Simulation summary

Within r2SCAN, the triclinic Fe7Al12 (1-11) surface [P-1, No. 2] is found to have a surface energy of 1.82 J/m².
Within r2SCAN, the monoclinic Ag2MgSiSe3S (110) surface [Cm, No. 8] (remark: perhaps lowered by a distortion) is found to have a surface energy of 0.38 J/m².
The (20-1) surface of MnSc2Se2S2 [Cm] was studied in r2SCAN, where its surface energy equals 0.49 J/m².
the orthorhombic HfPdAl (111) surface [Amm2, No. 38] was studied in r2SCAN, where its surface energy equals 1.89 J/m².
the orthorhombic Sc2Au (210) surface [Pnma, No. 62] was studied in r2SCAN, where its surface energy equals 1.46 J/m².
Within r2SCAN, the tetragonal LiGeBO4 (101) surface [I-4, No. 82] (remark: may be polar) is found to have a surface energy of 1.24 J/m².
the beta-Zr2N2S (10-10) surface was studied in r2SCAN+rVV10, where its surface energy equals 1.48 J/m².
Within r2SCAN+rVV10, the monoclinic Ca2CdAs2 (100) surface [Cm, No. 8] (remark: may be polar) is found to have a surface energy of 0.91 J/m².
Within r2SCAN+rVV10, the monoclinic As2TeSe2 (100) surface [C2/m, No. 12] is found to have a surface energy of 0.21 J/m².
the cubic Ba6ZrO8 (111) surface [Fm-3m, No. 225] was studied in r2SCAN, where its surface energy equals 0.67 J/m².
Within r2SCAN, the monoclinic Ag2B2Te3S (11-1) surface [C2, No. 5] is found to have a surface energy of 0.21 J/m².
Within r2SCAN+rVV10, the (102) surface of BeZnSi2P4 [I-4] is found to have a surface energy of 1.27 J/m².
The (100) surface of Cd2Sn2As3P [C2] was studied in r2SCAN+rVV10, where its surface energy equals 0.75 J/m².
the rutile-type cobalt fluoride (100) surface was studied in r2SCAN, where its surface energy equals 0.77 J/m².
Within r2SCAN+rVV10, the orthorhombic thallic sulfide (111) surface [Cmc21, No. 36] is found to have a surface energy of 0.32 J/m².
the orthorhombic ScMn2BC (112) surface [Cmcm, No. 63] was studied in r2SCAN, where its surface energy equals 1.99 J/m².
the orthorhombic Sr3Ni4Zn4 (100) surface [Immm, No. 71] (spin polarisation off) was studied in r2SCAN, where its surface energy equals 0.85 J/m².
the monoclinic NaLiV2O6 (100) surface [C2/c, No. 15] was studied in r2SCAN, where its surface energy equals 0.52 J/m².
Within r2SCAN, the rhombohedral Li4Fe3GaO8 (01-12) surface [R-3m, No. 166] is found to have a surface energy of 0.82 J/m².
the orthorhombic Nb6Sn5 (101) surface [Immm, No. 71] was studied in r2SCAN, where its surface energy equals 1.48 J/m².
Within r2SCAN, the Ni2In-type rubidium sulphide (10-10) surface (remark: perhaps lowered by a distortion) is found to have a surface energy of 0.24 J/m².
Within r2SCAN, the (20-25) surface of Nb3N2 [R-3c] is found to have a surface energy of 2.65 J/m².
Within r2SCAN, the (321) surface of Cr2B [I4/mcm] (no spin) is found to have a surface energy of 3.90 J/m².
the tetragonal LaFe9Si4 (101) surface [I4/mcm, No. 140] was studied in r2SCAN, where its surface energy equals 2.00 J/m².
the orthorhombic TiRhAs (112) surface [Pnma, No. 62] was studied in r2SCAN, where its surface energy equals 1.61 J/m².
the orthorhombic Na2Te2O7 (110) surface [Imma, No. 74] was studied in r2SCAN, where its surface energy equals 1.02 J/m².
the orthorhombic Ti3C (011) surface [Immm, No. 71] was studied in r2SCAN, where its surface energy equals 2.30 J/m².
Within r2SCAN, the monoclinic Ba3Mo2O8 (001) surface [C2/c, No. 15] (remark: perhaps lowered by a distortion) is found to have a surface energy of 0.56 J/m².
Within r2SCAN, the tetragonal Fe4Ni5 (110) surface [I4/mmm, No. 139] is found to have a surface energy of 2.56 J/m².
Within r2SCAN+rVV10, the monoclinic TlBiP2S6 (102) surface [P21, No. 4] is found to have a surface energy of 0.31 J/m².
the orthorhombic CuPdS2 (100) surface [Pmna, No. 53] was studied in r2SCAN, where its surface energy equals 0.71 J/m².
the tetragonal Rh2CoSn (100) surface [I4/mmm, No. 139] was studied in r2SCAN, where its surface energy equals 1.60 J/m².